Formula & Space group & Case & Method & Remark & Result & experimental value \\
\hline
MgPt3Ga3 & R-3 & - & r²SCAN & - & mass density 11.93 g/cm³; energy above the lowest-energy combination of other phases 26 meV atom⁻¹; E_coh 4.60 eV/atom; total density of states (TDOS) at EF 0.25 per eV per atom & - \\
Bi2(SeO3)2(SeO4) & C2/c, No. 15 & - & r²SCANh & without LO-TO splitting & highest optical phonon frequency at Γ 905 1/cm & - \\
Ca3As2P & P-62m & - & r²SCAN+rVV10 & - & κL along a at 300 K (BTE, r2SCAN) 4.51 W/m·K; lattice contribution to the thermal conductivity along b at 300 K (Boltzmann transport, r2SCAN meta-GGA) 4.51 W/m·K; c-axis lattice thermal conductivity at 300 K from the Boltzmann transport equation with r2SCAN 5.29 W/m·K; Λ50 at 300 K (phonon BTE, r2SCAN) 43.4 nm; average LTC at 300 K excluding isotope scattering, from r2SCAN Boltzmann transport calculations 4.80 W/m·K; 4-phonon to total scattering rate ratio for heat-carrying modes (phonon BTE, r2SCAN, 300 K) 4.6 % & - \\
chalcopyrite BeSnAs2 & I-42d, No. 122 & gap: own, wavelength: 2000, thickness: 500 & r²SCAN with independent particles and r²SCANh's gap, where absorption reaches 1 per μm & by direct transitions alone, 0.46 eV above the indirect gap & threshold energy hν for an absorption coefficient of 1 per micron 1.91 eV & - \\
Ba2FeUO6 & Fm-3m, No. 225 & - & r²SCAN+U & - & G 73 GPa; elastic modulus 188 GPa & - \\
La5NiPb3 & P63/mcm & - & r²SCAN & - & mass density 7.87 g/cm³; energy above the lowest-energy combination of other phases 42 meV atom⁻¹; E_coh 4.32 eV/atom; total density of states (TDOS) at EF 0.78 per eV per atom & - \\
rutile TiO2 & - & - & r²SCAN+rVV10 & - & G 118 GPa; elastic modulus 305 GPa & shear modulus = 115 GPa (rutile, isotropic average), Young's modulus = 283 GPa (rutile, ceramic) \\
ZnAlCrO4 & P4_122, No. 91 & - & r²SCAN+U & - & net spin moment 0.0 Bohr magnetons per atom & - \\